Computed values

According to optB88-vdW, CsSbP₂O₈ [P-3, No. 147] (-1.6% uniaxial strain along [0001]) has a theoretical Eg^dir of 2.606 eV.